Calculated properties

Calculations on CuLi2SbS4 (Pc, No. 7) with HSE06 hybrid DFT yield a threshold energy for strong absorption (10 per micrometer) of 2.485 eV, a reflectance at 589 nm of 22.13 %, an index of refraction at 589 nm of 2.777, an optical constant k at λ = 589 nm of 0.004, an index of refraction at 193 nm of 2.517 and an optical constant k at λ = 193 nm of 0.686. With TASK, we obtain for SnPb3Se3Te (Amm2, No. 38) (-1% (001) biaxial strain) a threshold energy for strong absorption (10 per micrometer) of 1.784 eV, a reflectance at 589 nm of 46.60 %, an index of refraction at 589 nm of 5.008, an optical constant k at λ = 589 nm of 1.191, an index of refraction at 193 nm of 0.700 and an optical constant k at λ = 193 nm of 1.648. Calculations on Mg2Sr2SiGe (Pmc21, No. 26) (at the lattice parameters of Ba2Mg2SiGe) with B3LYP yield a threshold energy for strong absorption (10 per micrometer) of 1.855 eV, a reflectance at 589 nm of 48.91 %, an index of refraction at 589 nm of 5.367, an optical constant k at λ = 589 nm of 1.219, an index of refraction at 193 nm of 0.872 and an optical constant k at λ = 193 nm of 1.933. Calculations on RbScGaF7 (Imma) with evGW0@r2SCAN yield a threshold energy for strong absorption (10 per micrometer) of 10.58 eV, a reflectance at 589 nm of 3.077 %, an index of refraction at 589 nm of 1.425, an optical constant k at λ = 589 nm of 0.000, an index of refraction at 193 nm of 1.483 and an optical constant k at λ = 193 nm of 0.000. Calculations on ZnPbHg6Se8 (Pm) with r2SCAN meta-GGA yield a threshold energy for strong absorption (10 per micrometer) of 1.726 eV, a reflectance at 589 nm of 30.42 %, an index of refraction at 589 nm of 3.218, an optical constant k at λ = 589 nm of 0.841, an index of refraction at 193 nm of 1.996 and an optical constant k at λ = 193 nm of 1.636. With HSE06 hybrid DFT, we obtain for ordered Mg0.8Zn0.2S (R-3m, No. 166) (at the lattice parameters of Mg4ZnSe5) a threshold energy for strong absorption (10 per micrometer) of 3.994 eV, a reflectance at 589 nm of 17.40 %, an index of refraction at 589 nm of 2.431, an optical constant k at λ = 589 nm of 0.000, an index of refraction at 193 nm of 3.114 and an optical constant k at λ = 193 nm of 2.030. Experiment gives MgSiO3 (clinoenstatite) a refractive index of 1.654 (at 589 nm, single listed index). With r2SCAN meta-GGA, we obtain for high-pressure clinoenstatite (MgSiO3) (C2/c) a threshold energy for strong absorption (10 per micrometer) of 7.257 eV, a reflectance at 589 nm of 6.150 %, an index of refraction at 589 nm of 1.659, an optical constant k at λ = 589 nm of 0.000, an index of refraction at 193 nm of 1.887 and an optical constant k at λ = 193 nm of 0.043. Calculations on InBiSi2O7 (C2) with HSE06 hybrid DFT yield a threshold energy for strong absorption (10 per micrometer) of 5.547 eV, a reflectance at 589 nm of 8.577 %, an index of refraction at 589 nm of 1.828, an optical constant k at λ = 589 nm of 0.000, an index of refraction at 193 nm of 2.246 and an optical constant k at λ = 193 nm of 0.470. With GW (G₀W₀@HSE06), we obtain for Bi2Ca5O2 (P4/mmm, No. 123) (+3.6% (001) biaxial strain) a threshold energy for strong absorption (10 per micrometer) of 2.743 eV, a reflectance at 589 nm of 23.17 %, an index of refraction at 589 nm of 2.856, an optical constant k at λ = 589 nm of 0.000, an index of refraction at 193 nm of 1.390 and an optical constant k at λ = 193 nm of 2.240. Calculations on Zn2Be2NaP3 (C2/m, No. 12) (R-3m chemical order, 67% hetero-pairs) with HLE16 yield a threshold energy for strong absorption (10 per micrometer) of 3.060 eV, a reflectance at 589 nm of 28.72 %, an index of refraction at 589 nm of 3.287, an optical constant k at λ = 589 nm of 0.262, an index of refraction at 193 nm of 1.469 and an optical constant k at λ = 193 nm of 2.583. Calculations on AuCa2O2I (R-3m, No. 166) (-0.75% (10-10) biaxial strain) with HSE06 hybrid DFT yield a threshold energy for strong absorption (10 per micrometer) of 4.237 eV, a reflectance at 589 nm of 13.14 %, an index of refraction at 589 nm of 2.137, an optical constant k at λ = 589 nm of 0.000, an index of refraction at 193 nm of 2.601 and an optical constant k at λ = 193 nm of 1.132. With HSE06 hybrid DFT, we obtain for ordered Sr0.5Ca0.5Se2 (P4/nbm, No. 125) a threshold energy for strong absorption (10 per micrometer) of 3.110 eV, a reflectance at 589 nm of 20.63 %, an index of refraction at 589 nm of 2.664, an index of refraction at 193 nm of 2.029 and an optical constant k at λ = 193 nm of 1.493. With DD-RSH-CAM, we obtain for GaAl6ScN8 (P3m1, No. 156) (under uniaxial strain of +3.6% in the [0001] direction) a threshold energy for strong absorption (10 per micrometer) of 5.698 eV, a reflectance at 589 nm of 11.92 %, an index of refraction at 589 nm of 2.054, an optical constant k at λ = 589 nm of 0.000, an index of refraction at 193 nm of 2.510 and an optical constant k at λ = 193 nm of 0.360. With GGA-PBEsol, we obtain for CaHF (P4222, No. 93) a threshold energy for strong absorption (10 per micrometer) of 3.661 eV, a reflectance at 589 nm of 8.954 %, an index of refraction at 589 nm of 1.854, an optical constant k at λ = 589 nm of 0.000, an index of refraction at 193 nm of 1.803 and an optical constant k at λ = 193 nm of 1.053. Calculations on Ta2InYO8 (P2, No. 3) with HSE06 hybrid DFT yield a threshold energy for strong absorption (10 per micrometer) of 5.798 eV, a reflectance at 589 nm of 12.01 %, an index of refraction at 589 nm of 2.061, an optical constant k at λ = 589 nm of 0.000, an index of refraction at 193 nm of 3.019 and an optical constant k at λ = 193 nm of 0.561. Calculations on Ca2Si3O8 (C2/m, No. 12) (+1% (001) biaxial strain) with TM yield a threshold energy for strong absorption (10 per micrometer) of 5.951 eV, a reflectance at 589 nm of 8.832 %, an index of refraction at 589 nm of 1.846, an optical constant k at λ = 589 nm of 0.000, an index of refraction at 193 nm of 2.170 and an optical constant k at λ = 193 nm of 0.201.